When Co₃Ni₂Si₁₀ in I4/mmm, No. 139 is calculated with SevenNet-0 (machine-learned potential), the elastic modulus C44 is 27.09 GPa and the polycrystalline Poisson's ratio ν (Hill average) is 0.443.

When Ba₄Cd₄P₄BrCl₃ in R3m, No. 160 is calculated with rev-vdW-DF2, the ρ_calc is 4.573 g/cm³, the average nearest-neighbor distance is 2.849 Å, the length of lattice vector a is 8.857 Å, the cell length c is 20.99 Å, the mean Cl–neighbor distance (3 nearest neighbors) is 3.051 Å and the mean Br–neighbor distance (3 nearest neighbors) is 3.206 Å.

When the (101) surface of Rh5Cu in P4/mmm (10.4 Å film) is calculated with MS-PBEl, the work function is 4.54 eV.

We ran r2SCAN on Bᵢ (q = 0) in AgAl₅ in P3m1, No. 156 (aluminum-rich, 48 atoms/cell) and found that its formation energy E_f is 1.05 eV.

We ran PBEsol+SOC on Co₆BSiGe in P6̄, No. 174 and found that its density of states N(E) averaged over approximately E_F ± 0.4 eV is 1.118 states/eV per atom, its largest on-site spin moment is 0.941 μB, its largest magnitude of the atomic orbital moment μ_L is 0.035 μB and its formation energy referenced to the P6̄2m phases of Co₆BSi₂ and Co₆BGe₂ is 1.938 meV per atom.

When In₃Ga₅Se₅S₃ in P3m1, No. 156 is calculated with rVV10, the computed width of the largest electronic gap close to E_F is 0.306 eV and the computed energy of the lowest unoccupied state relative to the highest occupied state is 0.306 eV.

When the (010) surface of Sr2PdO3 in Immm (8.0 Å film) is calculated with revTPSS, the ionization potential (IP) is 3.21 eV.

We ran PBEsol on the (110) surface of TiTaWAl in P4mm (11.5 Å film) and found that its density of states N(E) averaged over approximately E_F ± 0.2 eV is 0.781 states/eV per atom.

When Mg(Ta) in Ta₂O₅ in Cmmm, No. 65 (1/8 substitution) is calculated with HSE06 (remark: doubtful: it includes the strain energy of another functional's geometry), the substitutional energy is 8.90 eV.

When Co₃Cu₄ in I4mm, No. 107 is calculated with PET-OMat-S (machine-learned potential), the E_form is 0.10 eV atom⁻¹.

We ran r2SCAN on the (110) surface of W2MoGe3Si3 in I4mm (4.6 Å film) and found that its surface energy per unit area is 1.97 J/m^2.

When a (0001)-oriented hcp Sn surface in P6₃/mmc, No. 194 (thickness t = 21.3 Å) is calculated with PBEsol, the density of states N(E) averaged over approximately E_F ± 0.2 eV is 0.585 states/eV per atom.